| crystal | system | functional | work function [eV] |
|---|---|---|---|
| Pd8Te | (110) film, about 12 Å thick, with Ni for the outermost Pd | PBEsol | 4.76 |
| TiCu2 | slab cut parallel to the (10-10) plane, thickness t ≈ 7 Å | MS1 | 4.78 |